DFT results

RhCrO₄ [I4₁md] was studied in r²SCAN+U, where its interband ε2 (3 eV) equals 5.9 and its interband ε2 (5 eV) equals 8.4.
Within DFT (r2SCAN), PdNiAs₄ [P2₁/c] is found to have an interband ε2 (0.5 eV) of 20, an interband ε2 (0.75 eV) of 30, an interband ε2 (1 eV) of 28, an interband ε2 (1.25 eV) of 33, an interband ε2 (1.5 eV) of 34 and an interband ε2 (2 eV) of 34.
Within DFT (r2SCAN), Nb4Zn5 [I4/mmm] is found to have an interband ε2 (0.5 eV) of 65, an interband ε2 (0.75 eV) of 41, an interband ε2 (1 eV) of 34, an interband ε2 (1.25 eV) of 25, an interband ε2 (1.5 eV) of 22 and an interband ε2 (2 eV) of 19.
Within DFT (r2SCAN), TiInSe₂ [R3̄m] is found to have an interband ε2 (0.5 eV) of 29, an interband ε2 (0.75 eV) of 40, an interband ε2 (1 eV) of 18, an interband ε2 (1.25 eV) of 14, an interband ε2 (1.5 eV) of 13 and an interband ε2 (2 eV) of 8.4.
Al₂AuMn [P4/mmm] was studied in DFT (r2SCAN), where its interband ε2 (3 eV) equals 11 and its interband ε2 (5 eV) equals 9.6.
Within DFT (r2SCAN), Sc₃Se₄ [Cmmm] is found to have an interband ε2 (3 eV) of 8.2 and an interband ε2 (5 eV) of 8.2.
Within DFT (r2SCAN), Ti2V3Ru [P63/mmc] is found to have an interband ε2 (0.5 eV) of 65, an interband ε2 (0.75 eV) of 55, an interband ε2 (1 eV) of 60, an interband ε2 (1.25 eV) of 66, an interband ε2 (1.5 eV) of 51 and an interband ε2 (2 eV) of 25.
Bi₂Au₉La [R3̄m] was studied in DFT (r2SCAN), where its interband ε2 (3 eV) equals 16 and its interband ε2 (5 eV) equals 6.5.
HfZr3BN3 [Pm-3m] was studied in DFT (r2SCAN), where its interband ε2 (3 eV) equals 6.0 and its interband ε2 (5 eV) equals 8.9.
Sn₄Ni₃MgSr₂ [P4̄m2] was studied in DFT (r2SCAN), where its interband ε2 (3 eV) equals 9.7 and its interband ε2 (5 eV) equals 6.6.
SrBiAs [Cmcm] was studied in r²SCAN+rVV10, where its interband ε2 (0.5 eV) equals 64, its interband ε2 (0.75 eV) equals 38, its interband ε2 (1 eV) equals 13, its interband ε2 (1.25 eV) equals 8.0, its interband ε2 (1.5 eV) equals 6.1 and its interband ε2 (2 eV) equals 4.0.
Sc4SnSbO [Cmcm] was studied in DFT (r2SCAN), where its interband ε2 (0.5 eV) equals 55, its interband ε2 (0.75 eV) equals 26, its interband ε2 (1 eV) equals 13, its interband ε2 (1.25 eV) equals 13, its interband ε2 (1.5 eV) equals 12 and its interband ε2 (2 eV) equals 11.